Simulation summary

Q: What does HSE06 on r2SCAN geometries give for an O atom (bonded to 1 In and 2 Ga at 1.87 to 2.13 Å) in amorphous In-Ga oxide (In:Ga = 1:5) (defect-free, quenched sample 2) (remark: such values missed their lab check; a learned potential made the glass)?
A: The ¹⁷O QCC (C_Q) is 6.74 MHz.

Task: estimate the r2SCAN+rVV10 result for wurtzite AlN doped with 41.7% Lu on the cation sites (zero external stress, single Al$_{28}$Lu$_{20}$N$_{48}$ SQS cell, concerted ferroelectric switching via layered hexagonal geometry).
Answer: mean displacement of the anion sublattice relative to the cation sublattice 1.073 Å and effective charge of an anion over its travel -3.02 e